Simulation summary

- ZrFe3Co2 (space group Imm2): r²SCAN largest site-resolved magnetic moment 3.15 μB, saturation magnetisation μ_0M_s 1.56 T, spin polarization ratio at the Fermi energy (absolute value) 40 %, min(E_non-FM) − E_FM 190 meV per magnetic atom
- LaZn2 (space group P6/mmm): r²SCAN largest site-resolved magnetic moment 0.12 μB, saturation magnetisation μ_0M_s 0.07 T, spin polarization ratio at the Fermi energy (absolute value) 26 %, min(E_non-FM) − E_FM 5.9 meV per magnetic atom
- Ta2Fe (space group I4/mcm): r²SCAN largest site-resolved magnetic moment 1.72 μB, saturation magnetisation μ_0M_s 0.00 T, spin polarization ratio at the Fermi energy (absolute value) 0.0 %, min(E_non-FM) − E_FM -29 meV per magnetic atom
- Mn3Os (space group P4/mmm): r²SCAN largest site-resolved magnetic moment 3.61 μB, saturation magnetisation μ_0M_s 0.81 T, spin polarization ratio at the Fermi energy (absolute value) 17 %, min(E_non-FM) − E_FM -468 meV per magnetic atom